Relaxed structures from a DFT study of these cases:
- an O vacancy with added SH near the interface of amorphous SiO2 on amorphous InGaZnO4
- an O vacancy near the interface of amorphous SiO2 on amorphous InGaZnO4

They can include metastable forms and reference structures, such as a clean host or a free molecule. Learned potentials proposed many of the starting structures, and made any amorphous part.

A periodic cell (Ga20HIn20O149SSi35Zn20, charge +1), relaxed in r2SCAN:
246
Lattice="11 0 0 0 11 0 0 0 26.3236" pbc="T T T"
Si 9.318 10.097 0.115
O 4.738 10.298 0.075
O 7.625 9.987 0.18
O 6.719 1.907 0.426
O 9.771 0.564 0.466
O 1.544 7.488 0.519
Zn 8.836 2.156 0.611
O 4.635 3.767 0.588
Zn 0.453 5.794 0.57
Ga 6.273 0.169 0.721
O 2.148 2.513 0.725
O 2.082 10.43 0.81
In 5.404 5.817 0.928
O 9.55 6.029 1
O 6.645 7.486 1.161
O 9.998 9.049 1.182
In 8.637 7.577 1.904
Ga 0.909 8.744 1.887
Zn 2.999 3.894 1.957
In 1.88 1.017 2.184
O 9.052 3.249 2.183
O 1.067 4.752 2.188
O 6.039 10.803 2.485
O 4.295 5.436 2.675
Zn 4.597 9.399 2.669
O 2.699 8.478 2.826
Ga 10.693 3.637 2.858
O 10.953 7.503 3.089
O 0.718 10.268 3.141
O 5.997 2.873 3.156
O 3.495 10.95 3.322
O 0.473 2.055 3.354
O 3.147 2.557 3.424
Zn 7.852 2.515 3.46
Zn 3.659 7.017 3.733
O 8.158 8.562 3.676
Ga 5.546 4.54 3.772
Zn 7.4 10.305 3.829
O 7.008 5.66 3.905
Zn 0.806 5.933 3.871
In 5.022 1.231 3.979
Ga 2.237 9.857 4.144
O 8.553 0.843 4.201
O 5.123 8.255 4.244
O 10.36 4.561 4.493
In 10.632 0.624 4.638
Zn 6.828 7.437 4.85
In 9.958 8.201 4.792
O 2.407 6.167 4.93
Ga 2.525 2.228 5.134
O 6.172 10.924 5.261
O 1.735 0.576 5.395
O 4.755 4.609 5.438
In 8.397 4.967 5.357
O 7.293 3.17 5.552
O 2.619 9.031 5.708
O 10.513 9.877 5.785
O 4.232 1.916 5.891
O 8.592 6.979 5.865
Zn 5.03 9.355 5.933
O 0.183 7.036 6.12
In 7.911 1.234 6.304
O 10.095 1.877 6.293
O 1.853 3.571 6.262
Zn 10.854 3.673 6.298
Ga 3.137 4.988 6.259
Ga 1.894 7.534 6.499
Ga 5.629 3.508 6.688
O 6.216 7.979 6.902
In 1.96 10.506 7.245
O 9.439 4.791 7.28
O 2.995 6.38 7.439
Ga 9.976 6.653 7.498
O 4.234 10.174 7.536
O 8.11 10.562 7.545
Ga 4.476 1 7.614
O 6.125 1.83 7.551
O 6.588 4.912 7.607
Zn 9.992 9.868 7.657
O 3.998 3.898 7.892
Ga 7.494 8.854 7.889
O 2.726 1.274 8.216
Zn 5.688 6.594 8.242
O 1.587 8.637 8.199
Zn 10.354 1.681 8.311
O 9.19 8.151 8.299
O 8.483 2.239 8.429
Ga 2.378 3.051 8.435
O 0.295 0.009 8.484
Ga 7.965 4.043 8.54
O 0.549 3.266 8.737
O 0.324 6.192 8.802
Ga 6.838 1.421 9.297
In 2.267 6.96 9.38
O 4.376 7.647 9.386
O 5.024 0.745 9.648
O 6.805 9.064 9.606
Ga 10.772 4.682 9.652
In 4.739 9.654 9.665
Zn 4.812 4.095 9.796
O 6.589 3.274 9.866
O 8.938 4.845 9.916
Zn 0.933 9.637 9.971
O 3.095 3.075 10.26
O 6.367 6.104 10.331
O 3.483 5.599 10.578
O 2.854 10.121 10.724
O 7.669 0.652 10.761
In 3.141 1.139 10.928
In 8.345 9.592 10.884
O 10.313 10.251 10.893
Ga 4.85 6.846 11.078
O 1.429 7.992 11.118
Ga 7.955 5.791 11.219
O 0.483 4.963 11.344
O 9.765 2.461 11.432
Zn 2.328 4.316 11.542
In 7.726 2.638 11.612
O 8.967 7.26 11.684
Ga 10.572 0.849 11.802
O 1.271 1.529 11.942
O 4.775 8.522 12.006
In 0.121 6.917 12.333
O 5.857 2.498 12.472
Zn 10.399 3.873 12.623
O 7.872 4.531 12.593
In 2.7 8.937 12.717
O 7.595 9.436 12.842
O 3.638 1.177 13.017
S 4.884 5.586 13.153
O 9.904 0.084 13.433
O 2.343 4.153 13.496
O 2.114 6.864 13.486
Ga 5.778 9.195 13.5
O 5.946 0.089 13.619
Si 5.139 1.509 13.556
Zn 8.534 7.874 13.566
Zn 7.911 0.212 13.74
O 10.297 5.536 13.71
O 10.412 8.413 13.69
O 1.366 10.197 13.753
H 5.467 6.576 13.885
In 1.854 1.933 13.955
O 10.846 2.697 14.137
Si 2.875 5.573 14.086
O 8.189 2.128 14.191
Si 10.829 9.906 14.15
In 6.638 3.756 14.313
O 6.661 7.707 14.472
O 4.105 9.179 14.494
O 5.208 2.365 14.9
Si 9.533 2.546 15.057
Si 9.837 5.476 15.248
O 8.739 6.677 15.498
O 9.107 4.05 15.561
O 6.484 5.263 15.637
O 3.249 5.64 15.639
Si 7.095 6.716 15.729
O 10.378 10.037 15.716
O 2.129 1.98 15.926
Si 4.087 9.66 16.071
O 0.126 5.624 16.185
O 9.803 1.555 16.289
O 5.418 10.557 16.268
O 2.77 10.485 16.482
O 7.922 10.797 16.485
Si 9.53 0.004 16.693
Si 2.479 0.973 17.11
O 4.397 3.729 17.092
Si 3.555 5.083 17.144
O 6.684 7.388 17.125
O 4.248 8.415 17.075
Si 6.52 0.176 17.257
O 6.32 1.776 17.424
Si 0.581 5.485 17.724
O 2.084 4.889 17.809
Si 5.265 7.486 17.92
O 3.788 1.386 17.992
Si 4.956 2.501 17.965
O 4.46 6.096 18.028
O 1.264 0.914 18.174
O 9.94 10.731 18.219
O 0.556 6.993 18.315
O 10.537 4.545 18.525
O 6.456 10.516 18.733
Si 10.947 0.699 19.059
O 10.09 2.052 19.298
O 5.331 3.06 19.444
O 5.715 8.078 19.363
O 2.593 8.111 19.624
Si 10.322 3.561 19.794
Si 1.143 7.394 19.756
Si 5.856 9.609 19.925
O 3.116 4.026 20.448
O 4.33 9.969 20.354
O 0.345 0.048 20.469
O 0.155 8.418 20.519
O 1.323 6.04 20.607
O 0.647 3.523 20.704
Si 4.693 3.839 20.694
O 9.084 4.084 20.717
O 5.281 5.341 20.885
Si 3.33 8.82 20.893
Si 1.768 4.582 21.115
O 6.724 9.779 21.267
Si 0.619 9.737 21.357
O 4.056 7.645 21.757
O 2.182 9.559 21.756
O 4.93 2.997 22.05
Si 5.026 6.394 22.088
Si 8.802 3.957 22.305
O 6.488 6.959 22.435
O 7.509 3.039 22.568
O 1.923 4.708 22.71
O 10.812 9.855 22.727
Si 6.738 10.363 22.798
O 6.051 0.825 22.888
O 8.905 8.046 22.865
Si 6.08 2.422 23.022
O 10.142 3.405 23.016
O 8.543 5.409 23.044
O 8.314 10.61 23.127
Si 7.86 6.886 23.241
O 4.383 5.555 23.348
Si 9.429 9.488 23.427
O 6.066 9.358 23.849
Si 2.929 5.052 23.91
O 5.744 2.871 24.545
Si 10.563 3.427 24.585
O 2.366 6.336 24.74
O 0.734 2.341 24.82
O 2.974 3.688 24.799
O 7.581 6.929 24.85
O 9.706 9.439 25.01
O 2.986 0.917 25.131
O 2.826 9.082 25.076
O 10.901 4.92 25.175
O 9.128 3.163 25.339
Si 2.241 2.364 25.429
In 8.703 5.262 25.641
In 6.186 8.457 25.649
Si 2.749 7.574 25.713
Si 3.14 10.47 25.898
Si 5.936 3.219 26.109
O 4.303 7.292 26.2
O 6.869 4.557 26.32

A periodic cell (Ga20HIn20O149SSi35Zn20, charge +3), relaxed in r2SCAN:
246
Lattice="11 0 0 0 11 0 0 0 26.3236" pbc="T T T"
O 6.804 4.516 0.015
Si 9.352 10.144 0.107
O 7.674 10.082 0.184
O 4.6 10.291 0.374
O 6.696 1.888 0.523
Zn 0.447 5.756 0.55
O 1.562 7.423 0.561
O 9.884 0.592 0.653
Zn 8.712 2.167 0.719
O 1.933 2.465 0.73
O 4.568 3.706 0.683
O 1.81 10.347 0.732
Ga 6.257 0.146 0.815
In 5.421 5.804 0.977
O 9.555 5.996 1.075
O 10.009 9.023 1.094
O 6.753 7.448 1.157
In 0.825 0.931 1.673
Zn 2.869 3.776 1.939
Ga 0.854 8.737 1.864
In 8.705 7.587 2.016
O 1.008 4.789 2.232
O 9.012 3.195 2.293
Zn 4.457 9.619 2.515
O 6.096 10.92 2.603
O 4.304 5.549 2.687
O 2.516 8.639 2.809
Ga 10.611 3.738 2.947
O 10.774 7.599 3.141
O 0.521 10.366 3.14
O 3.401 0.167 3.152
O 6.057 3.002 3.206
O 0.452 2.138 3.369
Zn 3.535 7.144 3.505
O 3.349 3.04 3.632
Zn 7.853 2.591 3.69
In 4.914 1.397 3.814
Ga 5.441 4.603 3.83
O 8.101 8.645 3.777
Zn 0.67 6.032 3.862
O 6.991 5.706 3.998
O 5.012 8.363 3.967
Ga 2.175 10.141 4.041
Zn 7.248 10.383 4.113
O 8.498 0.866 4.414
O 10.25 4.685 4.557
Zn 6.627 7.506 4.633
In 10.636 0.7 4.731
O 2.331 6.341 4.826
In 9.888 8.357 4.926
Ga 2.546 2.388 5.101
O 1.821 0.735 5.393
O 5.707 10.982 5.364
O 4.819 4.85 5.562
In 8.224 5.153 5.602
O 2.656 9.192 5.583
O 7.3 3.203 5.683
Zn 4.739 9.198 5.784
O 10.834 9.915 5.85
O 4.328 2.179 5.895
Ga 3.088 5.168 6.065
O 0.166 7.068 6.146
O 8.544 7.223 6.174
O 10.207 2.004 6.337
O 1.924 3.711 6.308
Zn 10.885 3.832 6.288
Ga 1.875 7.701 6.365
In 8.069 1.352 6.515
O 6.015 7.882 6.65
Ga 5.596 3.544 6.766
O 8.258 10.265 6.897
Ga 4.797 0.746 7.001
In 2.024 10.632 7.241
O 9.48 4.869 7.327
O 3.097 6.544 7.31
Ga 7.55 8.626 7.472
O 6.697 4.949 7.602
Ga 10.074 6.701 7.625
O 4.22 10.097 7.567
O 6.199 1.706 7.702
Zn 10.048 9.912 7.69
Zn 5.267 6.472 7.834
O 4.17 4.071 8.057
O 1.555 8.703 8.055
O 3.008 1.322 8.197
Zn 10.516 1.804 8.333
Ga 2.561 3.104 8.359
O 0.369 0.101 8.473
O 8.586 2.21 8.493
O 9.232 8.17 8.478
Ga 8.065 4.052 8.563
O 0.72 3.309 8.72
O 0.444 6.153 8.854
O 6.856 9.265 9.139
In 2.261 7.15 9.272
Ga 6.786 1.374 9.511
O 4.382 7.373 9.487
In 4.842 9.576 9.591
Ga 10.979 4.623 9.773
O 6.727 3.316 9.899
Zn 4.912 3.878 9.962
O 9.114 4.785 9.954
Zn 0.924 9.688 9.955
O 5.202 0.603 10.086
O 3.11 3.128 10.283
O 6.883 6.692 10.43
In 3.143 1.058 10.532
In 8.408 8.872 10.49
O 2.893 9.998 10.485
O 10.121 10.077 10.556
O 7.942 0.814 10.925
O 1.438 7.998 11.021
Ga 5.253 6.977 11.146
Ga 8.219 5.81 11.245
O 10.028 2.562 11.335
Ga 10.335 0.719 11.36
O 0.787 4.942 11.43
O 4.249 5.255 11.373
O 1.188 1.014 11.48
In 7.981 2.801 11.578
O 9.292 7.223 11.665
Zn 2.564 4.233 11.797
O 4.85 8.661 11.877
O 5.919 2.535 12.424
In 0.315 6.91 12.418
O 7.528 9.322 12.413
In 2.8 9.085 12.535
O 8.065 4.597 12.59
O 3.643 0.935 12.741
Zn 10.688 3.816 12.7
Zn 7.88 0.218 12.896
S 4.936 5.591 13.012
O 9.887 0.041 13.138
Si 5.082 1.448 13.293
O 2.21 7.216 13.352
Ga 5.841 9.226 13.409
In 1.599 1.355 13.5
O 2.484 3.339 13.526
Zn 8.572 8.008 13.459
O 6.018 0.152 13.583
O 10.47 5.474 13.733
O 10.44 8.419 13.682
O 1.336 10.266 13.742
O 8.142 2.13 13.95
In 6.663 3.873 14.042
Si 10.747 9.951 14.026
O 10.867 2.482 14.142
H 2.439 6.981 14.258
O 6.811 7.894 14.408
O 4.157 9.285 14.399
O 4.785 2.503 14.623
Si 9.434 2.455 14.926
Si 3.324 3.263 14.921
Si 9.829 5.407 15.214
O 6.314 5.371 15.342
O 9.048 3.985 15.385
O 8.706 6.579 15.423
O 3.373 4.729 15.588
Si 7.062 6.763 15.576
O 10.299 10.146 15.562
O 2.499 2.12 15.795
Si 4.122 9.74 15.974
O 9.558 1.549 16.241
O 0.052 5.481 16.241
O 2.791 10.613 16.326
O 5.418 10.658 16.253
O 7.909 10.612 16.688
Si 9.474 10.984 16.663
O 6.612 7.349 17.006
O 4.219 8.505 16.997
Si 2.6 1.041 17.075
Si 3.575 4.894 17.217
Si 6.519 0.101 17.343
O 4.561 3.651 17.453
O 6.382 1.713 17.55
O 2.073 4.782 17.814
Si 0.55 5.363 17.762
O 4.344 6.149 17.827
Si 5.207 7.507 17.808
O 1.247 1.15 17.917
O 3.837 1.307 18.076
O 10.114 10.687 18.102
Si 5.066 2.361 18.246
O 0.531 6.878 18.323
O 10.549 4.413 18.595
O 6.307 10.472 18.811
Si 0.075 0.676 18.944
O 5.636 8.014 19.29
O 10.144 1.925 19.36
O 2.541 7.978 19.67
O 5.368 2.811 19.759
Si 1.07 7.301 19.776
Si 10.325 3.438 19.87
Si 5.742 9.507 19.968
O 0.681 10.933 20.23
O 3.111 4.026 20.445
O 4.22 9.849 20.408
O 0.08 8.366 20.482
O 9.033 3.916 20.734
O 1.211 5.958 20.654
O 0.64 3.433 20.803
Si 4.648 3.758 20.854
O 5.319 5.232 20.998
Si 3.259 8.674 20.956
Si 1.749 4.53 21.156
Si 0.612 9.692 21.266
O 6.592 9.657 21.329
O 4.041 7.522 21.794
O 2.095 9.361 21.844
Si 5.057 6.326 22.171
O 4.734 2.988 22.264
Si 8.711 3.9 22.319
O 6.495 6.968 22.5
O 10.667 10.028 22.509
O 7.359 3.076 22.634
O 1.978 4.675 22.739
Si 6.622 10.329 22.827
O 5.94 0.795 22.854
O 8.925 8.083 22.939
O 8.567 5.408 22.956
Si 5.969 2.377 23.11
O 10.016 3.308 23.067
O 8.192 10.617 23.123
Si 7.91 6.867 23.242
Si 9.396 9.589 23.37
O 4.432 5.516 23.46
Si 2.956 5.013 23.961
O 5.973 9.397 23.97
Si 10.499 3.369 24.609
O 5.674 2.733 24.661
O 0.691 2.284 24.787
O 2.381 6.293 24.787
O 2.944 3.652 24.866
O 7.645 6.875 24.86
O 9.788 9.709 24.941
O 2.865 9.045 25.144
O 2.953 0.882 25.224
O 10.846 4.869 25.18
Si 2.183 2.331 25.439
O 9.104 3.102 25.439
In 8.677 5.221 25.739
In 6.263 8.376 25.668
Si 2.776 7.529 25.76
Si 3.054 10.434 25.994
Si 5.863 3.169 26.196
O 4.339 7.267 26.242

A periodic cell (Ga20HIn20O149SSi35Zn20, charge +3), relaxed in r2SCAN:
246
Lattice="11 0 0 0 11 0 0 0 26.3236" pbc="T T T"
Si 9.271 10.126 0.112
O 7.576 10.004 0.211
O 4.585 10.322 0.37
O 9.729 0.577 0.518
O 6.682 1.926 0.475
Zn 0.451 5.82 0.549
O 1.535 7.502 0.537
O 4.597 3.788 0.606
Zn 8.787 2.173 0.695
O 2.042 2.589 0.724
Ga 6.254 0.189 0.77
O 1.86 10.441 0.776
In 5.425 5.819 0.918
O 9.564 6.01 1.093
O 6.751 7.428 1.189
O 9.969 9.06 1.157
Ga 0.818 8.883 1.82
Zn 2.965 3.99 1.891
In 1.706 1.105 2.124
In 8.707 7.588 2.056
O 1.048 4.859 2.245
O 9.095 3.174 2.308
Zn 4.451 9.586 2.421
O 6.061 10.968 2.566
O 4.308 5.529 2.677
O 2.445 8.605 2.827
Ga 10.664 3.781 2.958
O 3.368 0.083 3.146
O 0.597 10.467 3.147
O 6.048 3.074 3.183
O 10.743 7.657 3.183
O 3.177 2.705 3.339
Zn 3.497 7.126 3.503
O 0.588 2.272 3.578
In 4.911 1.423 3.749
Zn 7.86 2.65 3.651
Ga 5.567 4.709 3.813
Zn 0.69 6.109 3.849
O 8.09 8.679 3.83
O 4.958 8.381 3.913
O 7.077 5.802 4.009
Ga 2.161 10.018 4.124
Zn 7.225 10.428 4.058
O 8.484 0.891 4.395
O 10.24 4.777 4.546
Zn 6.589 7.583 4.596
In 10.627 0.71 4.665
O 2.332 6.345 4.861
Ga 2.421 2.386 4.982
In 9.891 8.363 4.969
O 5.648 0.022 5.282
O 1.883 0.661 5.378
O 4.833 4.919 5.509
O 7.343 3.286 5.617
O 4.302 2.288 5.727
In 8.274 5.231 5.652
O 2.643 9.126 5.668
Zn 4.748 9.248 5.742
O 10.775 9.97 5.858
Ga 3.087 5.133 6.064
O 1.894 3.716 6.19
Zn 10.884 3.868 6.228
O 0.188 7.151 6.245
O 10.274 2.016 6.291
O 8.586 7.287 6.329
In 8.11 1.418 6.461
Ga 1.913 7.66 6.514
O 6.039 7.934 6.574
Ga 5.615 3.58 6.681
Ga 4.683 0.849 6.881
O 8.151 10.366 7.064
In 2.02 10.63 7.264
O 9.559 4.938 7.376
O 3.077 6.447 7.379
O 6.163 1.757 7.537
Ga 7.565 8.63 7.522
O 4.25 10.151 7.485
O 6.719 4.981 7.562
Zn 5.245 6.53 7.711
Ga 10.087 6.821 7.715
Zn 10.002 10.036 7.669
O 3.06 1.347 8.033
O 4.206 4.084 7.997
O 1.714 8.681 8.242
Zn 10.569 1.843 8.305
O 8.656 2.294 8.353
Ga 2.667 3.072 8.423
O 0.38 0.108 8.505
Ga 8.06 4.05 8.534
O 9.32 8.352 8.564
O 0.823 3.323 8.778
O 0.413 6.261 8.986
O 6.81 8.932 9.242
Ga 6.669 1.34 9.295
O 4.447 7.533 9.316
In 2.347 6.997 9.468
In 4.801 9.61 9.467
Ga 10.903 4.646 9.683
O 6.742 3.179 9.82
Zn 5.068 4.148 9.892
Zn 1.007 9.614 9.925
O 5.143 0.574 9.994
O 9.051 4.735 9.966
O 3.349 3.121 10.286
O 7.889 0.542 10.419
In 8.439 9.447 10.461
O 6.324 5.76 10.603
O 2.887 10.095 10.622
In 3.32 1.119 10.881
O 10.409 10.102 10.863
Ga 4.994 6.915 11.006
O 3.457 5.823 11.063
Ga 8.028 5.59 11.295
O 1.531 7.965 11.289
O 9.969 2.321 11.381
In 7.938 2.432 11.448
O 0.595 4.863 11.402
Zn 2.411 4.162 11.58
Ga 10.738 0.692 11.732
O 9.033 7.068 11.68
O 1.441 1.389 11.918
O 4.83 8.508 11.942
In 0.117 6.821 12.309
O 6.094 2.253 12.403
O 7.602 9.376 12.436
H 2.714 6.421 12.468
Zn 10.489 3.741 12.641
O 8.089 4.266 12.595
In 2.809 9.185 12.613
O 3.802 0.958 13.002
O 2.365 6.489 13.407
Zn 8.597 7.998 13.37
Ga 5.835 9.159 13.399
O 10.03 10.963 13.371
Zn 8.055 0.023 13.456
Si 5.296 1.365 13.52
O 2.593 3.854 13.519
S 5.186 5.534 13.493
O 10.38 5.423 13.731
O 10.488 8.314 13.705
O 6.12 10.967 13.727
O 1.437 10.176 13.848
In 1.965 1.683 13.963
O 8.359 1.855 14.101
O 10.975 2.584 14.162
In 6.938 3.47 14.218
Si 3.118 5.214 14.196
Si 10.892 9.815 14.181
O 4.141 9.173 14.414
O 6.872 7.967 14.475
O 5.342 2.333 14.809
O 6.162 5.441 14.912
Si 9.637 2.337 15.014
Si 9.791 5.298 15.216
O 9.007 3.847 15.409
O 8.596 6.387 15.45
Si 7.03 6.769 15.539
O 3.191 5.469 15.749
O 10.352 9.925 15.709
O 2.271 1.868 15.914
Si 4.116 9.571 16.027
O 10.997 5.414 16.242
O 9.87 1.431 16.305
O 5.435 10.453 16.321
O 2.801 10.366 16.498
O 7.943 10.707 16.59
Si 9.547 10.888 16.739
O 4.262 8.232 16.911
O 6.535 6.96 17.026
Si 2.528 0.861 17.127
O 4.411 3.648 17.165
Si 6.529 0.104 17.307
Si 3.46 4.93 17.277
O 6.321 1.713 17.431
Si 0.478 5.338 17.781
O 1.973 4.702 17.865
Si 5.179 7.333 17.886
O 3.816 1.272 18.036
Si 4.966 2.4 18.035
O 1.279 0.854 18.139
O 4.295 6.012 18.141
O 10.014 10.599 18.239
O 0.483 6.871 18.299
O 10.437 4.424 18.594
O 6.44 10.496 18.801
Si 0 0.598 19.071
O 5.734 8.021 19.235
O 10.112 1.921 19.332
O 5.314 2.956 19.512
O 2.515 8.01 19.586
Si 1.058 7.31 19.74
Si 10.291 3.425 19.863
Si 5.801 9.522 19.914
O 4.253 9.84 20.276
O 3.106 4.035 20.465
O 0.09 8.352 20.504
O 0.452 10.961 20.465
O 1.228 5.963 20.6
Si 4.67 3.771 20.742
O 0.632 3.44 20.755
O 9.024 3.91 20.754
O 5.345 5.237 20.931
Si 3.278 8.692 20.856
Si 1.733 4.536 21.138
O 6.592 9.646 21.308
Si 0.607 9.64 21.364
O 4.052 7.525 21.676
O 2.154 9.383 21.785
O 4.84 2.93 22.105
Si 5.04 6.321 22.096
Si 8.736 3.871 22.341
O 6.467 6.947 22.478
O 7.43 2.986 22.642
O 1.903 4.715 22.728
O 10.778 9.824 22.715
Si 6.663 10.297 22.811
O 5.976 0.758 22.883
O 8.899 8.003 22.874
O 8.517 5.358 23.002
Si 6.002 2.351 23.059
O 10.074 3.338 23.069
O 8.25 10.554 23.068
Si 7.867 6.828 23.232
O 4.383 5.514 23.367
Si 9.386 9.468 23.405
Si 2.92 5.043 23.921
O 6.012 9.36 23.946
O 5.657 2.78 24.588
Si 10.525 3.41 24.621
O 0.701 2.318 24.818
O 2.948 3.68 24.811
O 2.398 6.329 24.78
O 7.617 6.88 24.852
O 9.632 9.482 24.999
O 2.837 9.092 25.126
O 2.968 0.925 25.218
O 10.882 4.914 25.187
Si 2.197 2.374 25.433
O 9.116 3.17 25.43
In 8.705 5.263 25.727
Si 2.76 7.576 25.749
In 6.292 8.388 25.677
Si 3.046 10.473 25.973
Si 5.887 3.209 26.12
O 6.832 4.544 26.288
O 4.32 7.327 26.266

A periodic cell (Ga20HIn20O149SSi35Zn20, charge +2, net moment 1 μB), relaxed in r2SCAN:
246
Lattice="11 0 0 0 11 0 0 0 26.3236" pbc="T T T"
O 6.877 4.541 0.024
O 7.662 9.985 0.137
Si 9.362 10.101 0.063
O 4.732 10.29 0.165
O 9.815 0.555 0.465
O 6.762 1.9 0.532
O 1.568 7.471 0.541
Zn 8.872 2.139 0.646
O 4.651 3.747 0.65
Zn 0.47 5.787 0.556
Ga 6.319 0.145 0.746
O 2.108 2.507 0.743
O 2.057 10.405 0.822
In 5.444 5.819 0.958
O 9.577 6.018 1.026
O 10.047 9.034 1.111
O 6.715 7.473 1.16
Zn 3.024 3.905 1.939
In 8.708 7.598 1.936
Ga 0.925 8.786 1.87
In 1.87 1.019 2.192
O 9.143 3.195 2.231
O 1.101 4.765 2.201
O 6.078 10.814 2.514
Zn 4.58 9.44 2.617
O 4.327 5.461 2.697
O 2.658 8.505 2.846
Ga 10.752 3.648 2.917
O 10.925 7.556 3.111
O 0.72 10.337 3.144
O 6.068 2.917 3.205
O 3.49 10.971 3.305
O 3.227 2.59 3.396
O 0.605 2.126 3.532
Zn 7.905 2.512 3.496
Zn 3.663 7.049 3.708
O 8.199 8.603 3.701
Ga 5.578 4.576 3.796
Zn 0.819 5.987 3.828
In 5.028 1.268 3.93
O 7.056 5.683 3.913
Zn 7.388 10.325 3.915
O 5.137 8.284 4.163
Ga 2.231 9.885 4.168
O 8.585 0.845 4.258
O 10.37 4.625 4.51
In 10.663 0.611 4.702
Zn 6.822 7.468 4.798
O 2.404 6.209 4.924
In 9.962 8.208 4.868
Ga 2.5 2.279 5.061
O 6.102 10.981 5.292
O 1.828 0.596 5.428
In 8.414 5.036 5.399
O 4.812 4.706 5.473
O 7.322 3.21 5.638
O 2.734 9.027 5.704
O 4.264 2.029 5.849
O 10.841 9.805 5.784
O 8.554 7.061 5.946
Zn 4.97 9.345 5.882
Ga 3.158 5.022 6.237
O 0.174 6.995 6.204
O 10.119 1.929 6.298
O 1.886 3.598 6.257
Zn 10.892 3.726 6.277
In 7.914 1.266 6.356
Ga 1.898 7.553 6.469
Ga 5.667 3.557 6.711
O 6.167 7.979 6.829
O 8.353 10.358 7.037
In 2.039 10.511 7.248
O 9.453 4.796 7.298
Ga 4.527 1.039 7.427
O 2.986 6.391 7.437
O 4.272 10.233 7.542
Zn 10.144 9.806 7.636
O 6.142 1.85 7.672
O 6.626 4.921 7.683
Ga 10.061 6.612 7.653
Ga 7.566 8.831 7.657
O 4.037 3.93 7.894
Zn 5.709 6.627 8.206
O 1.556 8.634 8.151
O 2.865 1.316 8.288
Zn 10.417 1.708 8.255
O 0.378 0.06 8.432
Ga 2.425 3.104 8.442
O 9.193 8.125 8.414
O 8.501 2.17 8.492
Ga 8.049 4.026 8.54
O 0.601 3.263 8.745
O 0.365 6.12 8.95
O 4.404 7.703 9.345
O 6.904 9.419 9.316
In 2.305 6.994 9.364
Ga 6.848 1.484 9.512
In 4.825 9.704 9.635
Zn 4.851 4.04 9.764
O 5.161 0.747 9.926
Ga 10.903 4.573 9.856
O 9.031 4.835 9.935
Zn 0.95 9.657 9.933
O 6.666 3.367 9.954
O 6.556 6.498 10.241
O 3.1 3.147 10.311
O 3.709 5.598 10.486
In 8.445 9.12 10.634
O 2.857 10.092 10.568
O 10.186 10.175 10.591
In 3.093 1.131 10.659
O 7.937 0.893 11.003
Ga 4.966 6.968 11.048
Ga 8.029 5.886 11.097
O 1.447 7.995 11.054
Ga 10.279 0.85 11.377
O 9.967 2.711 11.362
O 1.118 1.152 11.529
O 0.785 4.97 11.47
O 9.1 7.283 11.599
In 7.916 2.901 11.711
Zn 2.684 4.415 11.809
O 4.796 8.677 11.893
In 0.203 6.942 12.366
O 5.798 2.584 12.469
O 7.724 4.801 12.539
O 7.49 9.409 12.533
In 2.732 9.097 12.565
O 3.58 0.944 12.817
Zn 10.827 3.831 12.764
Zn 7.834 0.315 13.014
S 4.375 5.734 12.968
O 9.853 0.108 13.139
Si 5.007 1.486 13.372
Ga 5.771 9.246 13.42
O 2.365 3.352 13.535
O 1.957 7.371 13.528
Zn 8.457 7.95 13.48
O 5.944 0.194 13.637
In 1.513 1.357 13.553
O 10.307 8.463 13.603
O 10.322 5.516 13.686
In 6.182 4.205 13.834
O 1.26 10.276 13.758
O 8.131 2.179 13.87
Si 10.664 9.972 14
O 10.827 2.52 14.195
O 6.659 7.784 14.344
O 4.091 9.302 14.416
H 1.967 7.31 14.488
O 4.664 2.56 14.661
Si 9.351 2.507 14.91
Si 3.186 3.283 14.937
Si 9.748 5.442 15.196
O 9.026 4.017 15.424
O 8.629 6.627 15.415
O 6.3 5.309 15.49
O 10.22 10.138 15.546
O 3.309 4.752 15.588
Si 6.977 6.749 15.586
O 2.389 2.153 15.838
Si 4.042 9.764 15.983
O 9.454 1.557 16.203
O 0 5.57 16.2
O 2.714 10.645 16.326
O 5.338 10.678 16.256
O 7.832 10.61 16.645
Si 9.396 10.999 16.63
O 6.533 7.421 16.98
O 4.125 8.541 17.021
Si 2.526 1.061 17.099
Si 3.519 4.919 17.218
Si 6.461 0.12 17.319
O 6.322 1.73 17.519
O 4.485 3.675 17.482
Si 0.491 5.406 17.724
O 2.009 4.812 17.795
O 4.287 6.178 17.817
Si 5.138 7.544 17.804
O 1.181 1.159 17.947
O 3.78 1.322 18.079
O 10.024 10.722 18.081
Si 5.016 2.374 18.236
O 0.499 6.911 18.312
O 10.49 4.448 18.552
O 6.273 10.494 18.789
Si 10.984 0.694 18.946
O 5.591 8.039 19.281
O 10.073 1.961 19.351
O 2.523 8.023 19.643
O 5.357 2.794 19.748
Si 10.288 3.48 19.839
Si 1.068 7.314 19.76
Si 5.726 9.532 19.955
O 0.576 10.937 20.229
O 4.211 9.883 20.413
O 3.097 3.964 20.452
O 0.067 8.352 20.487
O 1.254 5.962 20.614
O 0.623 3.455 20.742
O 9.033 3.983 20.739
Si 4.645 3.742 20.849
O 5.267 5.239 20.945
Si 3.243 8.705 20.939
Si 1.744 4.523 21.138
Si 0.575 9.693 21.264
O 6.612 9.686 21.286
O 4.019 7.54 21.759
O 2.075 9.398 21.815
Si 5.029 6.332 22.126
O 4.788 2.994 22.264
Si 8.742 3.899 22.331
O 6.486 6.935 22.426
O 10.646 9.999 22.52
O 7.418 3.02 22.606
O 1.958 4.679 22.722
Si 6.622 10.308 22.809
O 5.954 0.782 22.868
O 8.901 8.036 22.852
O 10.083 3.344 23.04
O 8.533 5.38 23.018
Si 6.016 2.367 23.109
O 8.188 10.571 23.148
Si 7.868 6.859 23.226
O 4.411 5.529 23.416
Si 9.378 9.515 23.365
Si 2.944 5.025 23.944
O 5.946 9.322 23.874
Si 10.546 3.406 24.597
O 5.753 2.753 24.655
O 0.73 2.329 24.816
O 2.975 3.67 24.843
O 2.379 6.316 24.761
O 7.599 6.909 24.837
O 9.764 9.506 24.929
O 2.854 9.063 25.103
O 2.986 0.899 25.171
O 10.896 4.908 25.162
Si 2.228 2.343 25.449
O 9.125 3.16 25.381
In 8.711 5.261 25.675
Si 2.772 7.553 25.737
In 6.215 8.429 25.66
Si 3.146 10.449 25.932
Si 5.957 3.186 26.193
O 4.327 7.274 26.23
